DFT results

Crystal, Space group, Theory, DOS near EF (about ±0.2 eV) [states/eV per atom]
NbTa2W5, Pm, r²SCAN+SOC, 0.486